Calculated properties

RPBE on rescaled r2SCAN geometries run on Mo (Im-3m), free-standing 2.9 nm thick (110) film, 13 atomic layers (remark: this method missed its lab check on elements' work functions) finished: work function = 4.39 eV
rev-vdW-DF2 run on an adlayer of PhEt on Ru(10-11), 1.59 nm² cell, PhEt: ethylbenzene (remark: at best metastable in rev-vdW-DF2; a forced packing, past saturation) finished: WF at 3.2 per nm² = 3.45 eV, mean net charge per adsorbate from Bader analysis, coverage 3.2 per nm² = -0.53 e